| Crystal | Case | Method | Remark | Result |
|---|---|---|---|---|
| amorphous Al2O3 between TiN(001) electrodes with 5.2 more O per nm² | interstitial O (3.2 Å into the electrode from the electrode's outer plane; nearest its centre are O at 0.0 Å, Ti at 1.9 Å and Ti at 1.9 Å) in a stack | PBEsol on r2SCAN geometries | atoms' shifts narrowly missed their lab check; one small model of the interface; the stack has a lower, rebuilt form | initial-state Ti 2p binding-energy shift caused by the defect (mean over 2 atoms 1.9 Å from the defect's centre, the 3rd highest in value of 3 sorts there) 0.14 eV; initial-state Ti 2p core-level shift (CLS) in binding energy due to the defect for a single atom at 1.9 Å from its centre (2nd highest in value of 3 inequivalent sites there) 0.20 eV; defect-induced initial-state Ti 2p binding-energy shift for one atom 1.9 Å from the defect center (highest value among 3 site types at that distance) 0.27 eV; defect-induced initial-state N 1s CLS of a single atom at 2.1 Å from the centre of the defect -0.45 eV; defect-induced initial-state N 1s binding-energy shift averaged over 2 atoms 2.2 Å from the defect center (lower-valued of 2 site types at that distance) -0.41 eV; defect-induced ΔEB(N 1s) (initial state, one atom 2.2 Å from the defect center, higher of 2 distinct values there) -0.35 eV |
| a-HfO2 between two TiN(001) contacts | interstitial O (3.2 Å into the electrode from the electrode's outer plane; nearest its centre are O at 0.0 Å, Ti at 1.9 Å and Ti at 1.9 Å) in a stack | PBEsol on r2SCAN geometries | atoms' shifts narrowly missed their lab check; one small model of the interface; the stack has a lower, rebuilt form | defect-induced initial-state Ti 2p binding-energy shift averaged over 2 atoms 1.9 Å from the defect center (lower-valued of 2 site types at that distance) 0.17 eV; average initial-state Ti 2p BE shift due to the defect for the 2 atoms in the higher-valued of 2 groups 1.9 Å from its center 0.21 eV; defect-induced initial-state N 1s CLS of a single atom at 2.1 Å from the centre of the defect -0.47 eV; defect-induced initial-state N 1s binding-energy shift averaged over 3 atoms 2.2 Å from the defect center -0.42 eV; defect-induced initial-state N 1s binding-energy shift averaged over 8 atoms 3.5 Å from the defect center 0.06 eV |
| Ti3AlC(001)/m-HfO2(001)/Ti3AlC(001) MIM structure | interstitial H (4.1 Å into the electrode from the electrode's outer plane; nearest its centre are H at 0.0 Å, Al at 1.9 Å and Ti at 2.0 Å) in a stack | PBEsol on r2SCAN geometries | atoms' shifts narrowly missed their lab check; one small model of the interface; the stack's own moments are left out | defect-induced initial-state Ti 2p binding-energy shift averaged over 2 atoms 3.5 Å from the defect center 0.01 eV; defect-induced initial-state Ti 2p binding-energy shift averaged over 4 atoms 3.6 Å from the defect center 0.01 eV |